DFT results

[r²SCAN] hydrogen interstitial defect in a-Ga-Zn-O, Ga/Zn = 2/1, 168-atom model no. 6 (remark: a learned potential made the glass; not checked against measurements; the RPA puts such levels lower in energy): energy below the CB edge at which the formation energies of the most stable +1 site and the most stable -1 site cross (hydride only for charge -1) = -0.59 eV, E_CBM − ε(+1/-1), each charge state in its own ground-state site = -0.36 eV
[HSE] O_i in amorphous In₂O₃, site that forms a peroxide in charge state 0, with O–In bond lengths of 2.15 and 2.40 Å for one O and 2.20, 2.23 and 2.26 Å for the other (remark: a learned potential made the glass; not checked against measurements, and a related check on crystals missed; a single hole may be bound too weakly; one site in one model): acceptor level (0/-) below E_c = -0.12 eV, double acceptor level (-/2-) below E_c = 0.91 eV, acceptor level (0/-) above E_v = 2.04 eV, double acceptor level (-/2-) above E_v = 1.00 eV
[DD-PBE0] interstitial H in amorphous In-Ga-Zn-O with an In:Ga:Zn atomic ratio of 1:3:2, 168-atom model no. 8 (remark: a learned potential made the glass; not checked against measurements): energy below the CB edge at which the formation energies of the most stable +1 site and the most stable -1 site cross (hydride only for charge -1) = -0.07 eV, E_CBM − ε(+1/-1), each charge state in its own ground-state site = 0.43 eV
[HSE06 (relaxed in HSE06)] interstitial H in amorphous Ga-Zn oxide (Ga:Zn = 5:1), mean over samples (remark: a learned potential made the glass; not checked against measurements; the RPA puts such levels lower in energy): energy below the CB edge at which the formation energies of the most stable +1 site and the most stable -1 site cross (hydride only for charge -1) = -0.26 eV, E_CBM − ε(+1/-1), each charge state in its own ground-state site = -0.16 eV
[HSE06 (relaxed in HSE06)] one F atom replacing one O atom in amorphous Ga-Zn oxide (Ga:Zn atomic ratio 1:5), site: O, original bonds: O–Zn 1.88 Å, O–Zn 1.90 Å, O–Ga 1.98 Å (remark: a learned potential made the glass; not checked against measurements; one site in one model): transition level (+/-) below E_c = -0.87 eV
[HISS] self-trapped holes (a peroxide at charge +2) in amorphous In-Zn oxide (In:Zn = 1:5), on atoms within a few Å of an O site at the top of the valence band, originally bonded to Zn at 1.93 Å, Zn at 1.94 Å, Zn at 1.97 Å, Zn at 2.49 Å (remark: a learned potential made the glass; not checked against measurements, and a related check on crystals missed; one site in one model): transition level (2+/0) below E_c = 1.64 eV, transition level (2+/0) above E_v = 1.23 eV
[HSE06 (relaxed in HSE06)] substitutional F at the O site in a-InGaZnO with In:Ga:Zn = 2:1:3, average over sites (remark: a learned potential made the glass; not checked against measurements; some of its traps are shallow in r2SCAN, and may ionise in a larger cell): transition level (+/-) below E_c = -0.94 eV
[HISS] self-trapped holes (a peroxide at charge +2) in amorphous In-Ga oxide (In:Ga = 1:2), mean over sites at the top of the valence band (remark: a learned potential made the glass; not checked against measurements, and a related check on crystals missed): transition level (2+/0) below E_c = 2.23 eV, transition level (2+/0) above E_v = 1.67 eV
[DD-PBE0] interstitial O in amorphous InGaZnO4, at a site where it rests at charge 0 as a peroxide ion, with O bonded to Zn at 1.94 Å, In at 2.19 Å, and O bonded to In at 2.16 Å, In at 2.20 Å, In at 2.30 Å (remark: a learned potential made the glass; not checked against measurements, and a related check on crystals missed; one site in one model): transition level (0/2-) below E_c = 1.13 eV, transition level (0/2-) above E_v = 2.40 eV
[HSE] oxygen interstitial defect in a-Ga-Zn-O, Ga/Zn = 1/2, site with a peroxo group for q = 0, binding Ga (1.90 Å) and Zn (2.08 Å) through one O, and two Zn (1.92, 1.98 Å) through the other (remark: a learned potential made the glass; not checked against measurements, and a related check on crystals missed; a single hole may be bound too weakly; one site in one model; a lower form of another sort isn't counted): acceptor level (0/-) below E_c = 0.49 eV, double acceptor level (-/2-) below E_c = 1.61 eV, acceptor level (0/-) above E_v = 2.06 eV, double acceptor level (-/2-) above E_v = 0.95 eV
[DD-PBE0] self-trapped holes (a peroxide at charge +2) in amorphous In-Zn oxide (In:Zn = 2:1), on atoms within a few Å of an O site at the top of the valence band, originally bonded to In at 2.02 Å, In at 2.03 Å, Zn at 2.34 Å (remark: a learned potential made the glass; not checked against measurements, and a related check on crystals missed; one site in one model; includes a lasting rearrangement of the glass): transition level (2+/0) below E_c = 1.36 eV, transition level (2+/0) above E_v = 1.13 eV
[HISS] substitutional N at the O site in a-InGaZnO with In:Ga:Zn = 3:2:1, O site coordinated by one Ga (1.88 Å), one Zn (1.98 Å) and two In (2.36, 2.58 Å) in the pristine host (remark: a learned potential made the glass; not checked against measurements, and a related check on crystals missed; a single hole may be bound too weakly; one site in one model): donor level (+/0) below E_c = 1.43 eV, acceptor level (0/-) below E_c = 1.37 eV, donor level (+/0) above E_v = 1.88 eV, acceptor level (0/-) above E_v = 1.94 eV